tetragonal barium squarate (BaC4O4) (I4/mcm) / r2SCAN meta-GGA / static dielectric constant: 7
monoclinic TiCrAgS4 (Cm) / r2SCAN and PBEsol+U / static dielectric constant: 61
trigonal V2Zn4O9 (P-3c1) / r2SCAN meta-GGA / static dielectric constant: 28
trigonal ZnMgCaF6 (P-31c) / r2SCAN meta-GGA / static dielectric constant: 6